DFT results

ordered Zr₀.₇₅Hf₀.₂₅O₂ in Pmm2, neutral vacancy on the oxygen sublattice (V(O)) (site 1 of 6), relative to the pure elements, supercell of 24 atoms / WC (remark: doubtful: it includes the strain energy of another functional's geometry) / formation energy 6.4 eV
CrW₇B₈ in C2 / DFT-PBEsol / average volume per atom 10 Å3/atom
BaCrS₂(100) slab in P4/nmm, 11.4 Å thin film / DFT-PBEsol / work function 3.2 eV
KAg₃CdC₆N₆ in P312, neutral interstitial cadmium (Cdᵢ), relative to the pure elements, supercell of 34 atoms / PET-OMat-S (machine-learned potential) / formation energy 1.1 eV
ordered ZrIn₀.₅Al₀.₅ in I4/mmm, silicon substituting for aluminum (Si(Al)), 1-in-8 replacement / DFT-PBEsol / electronic DOS in a window of about ±0.4 eV centered on the Fermi energy 0.668 states/eV per atom
ordered PbS₀.₁₂₅Se₀.₇₅Te₀.₁₂₅ in Cmmm, phosphorus substituting for selenium (P(Se)) (site 2 of 2), 1-in-12 replacement / MS-PBEl (remark: doubtful: it includes the strain energy of another functional's geometry) / substitution energy 1.8 eV
Ga₆N₄PAs in P3m1, iron substituting for gallium (Fe(Ga)) (site 5 of 6), 1-in-18 replacement / hybrid DFT (HSE06) (remark: doubtful: the moment doesn't fit the electron count, so bands are partly filled on this k-mesh) / calculated energy of the lowest unoccupied state relative to the highest occupied state 0.000 eV / total spin moment per cell 4 μ_B / maximum site-projected spin moment 3.567 μ_B
Ni₆AgS₈ in R-3, neutral interstitial sulfur (Sᵢ), supercell size: 30 atoms / DFT-PBEsol / electronic DOS in a window of about ±0.4 eV centered on the Fermi energy 0.562 states/eV per atom